{"formula": "amorphous In-Ga mixed oxide with a molar In-to-Ga ratio of 1:5", "case": "O atom (bonded to 3 Ga; 3.53 Å from the defect) at interstitial H (charge -1; as H on metal; nearest metals Ga at 1.5 Å, Ga at 2.7 Å, Ga at 2.8 Å, Ga at 2.9 Å and Ga at 3.1 Å)", "xc": "HSE06 on r2SCAN geometries", "remark": "such values missed their lab check; a learned potential made the glass; usually not the lowest form at this charge", "C_Q(¹⁷O) [MHz]": 5.24}
{"formula": "amorphous In-Ga-Zn-O (In:Ga:Zn = 2:1:3)", "case": "O atom (bonded to 1 In and 2 Zn; to 1 In and 3 Zn without the defect; 3.08 Å from the defect) at an O vacancy (charge 0; the missing O was bonded to 2 In and 2 Zn; nearest metals In at 1.3 Å, Zn at 2.1 Å, In at 2.4 Å, Zn at 3.1 Å and Zn at 3.1 Å)", "xc": "HSE06 on r2SCAN geometries", "remark": "such values missed their lab check; a learned potential made the glass", "C_Q(¹⁷O) [MHz]": 4.98}
{"formula": "amorphous In-Ga-Zn-O (In:Ga:Zn = 3:2:1)", "case": "O atom (bonded to 3 In and 1 Ga at 1.93 to 2.27 Å), quenched sample no. 4, free of defects", "xc": "r2SCAN meta-GGA", "remark": "such values missed their lab check; a learned potential made the glass", "C_Q(¹⁷O) [MHz]": 1.31, "η_Q": 0.63}
{"formula": "amorphous In-Ga mixed oxide with a molar In-to-Ga ratio of 2:1", "case": "O atom (bonded to 2 In and 1 Ga at 1.87 to 2.16 Å), quenched sample no. 4, free of defects", "xc": "HSE06 on r2SCAN geometries", "remark": "such values missed their lab check; a learned potential made the glass", "C_Q(¹⁷O) [MHz]": 2.29}
{"formula": "amorphous Ga-Zn mixed oxide with a molar Ga-to-Zn ratio of 2:1", "case": "O atom (bonded to 1 Ga and 2 Zn; 3.48 Å from the defect) at an O vacancy holding one H (charge +1; as H on metal; the missing O was bonded to 2 Ga and 2 Zn; nearest metals Ga at 2.2 Å, Zn at 2.4 Å, Ga at 2.4 Å, Zn at 2.6 Å and Ga at 3.5 Å)", "xc": "HSE06 on r2SCAN geometries", "remark": "such values missed their lab check; a learned potential made the glass", "C_Q(¹⁷O) [MHz]": 5.42}
{"formula": "amorphous In-Ga-Zn-O (In:Ga:Zn = 2:3:1)", "case": "O atom (neighbours Ga at 1.89 Å (which has 4 O), Ga at 1.93 Å (5 O), In at 2.23 Å (6 O), In at 2.51 Å (5 O); 3.37 Å from the defect) at an O vacancy holding one H (charge +1; as H on metal; the missing O was bonded to 1 In, 1 Ga and 2 Zn; nearest metals Zn at 1.9 Å, Zn at 2.0 Å, Ga at 2.1 Å, In at 2.4 Å and In at 3.3 Å)", "xc": "HSE06 on r2SCAN geometries", "remark": "such values missed their lab check; a learned potential made the glass; the sign means little, as η is near 1", "C_Q(¹⁷O) [MHz]": -2.26, "η_Q": 0.96}